Computed values

BEEF-vdW predicts that BiZr2F11 [Pba2] has a computed Eg of 5.65 eV.
r2SCAN+rVV10 predicts that SrBi2O6 [P-31m] has a computed Eg of 1.77 eV. As measured, it has an optical gap of 1.93 eV (diffuse reflectance).
HSE06 predicts that KNaO [Pnma] has a computed Eg of 4.10 eV.
r2SCAN gives trigonal Al4PtCaSi2 [P-3m1, #164] a computed Eg of 0.00 eV.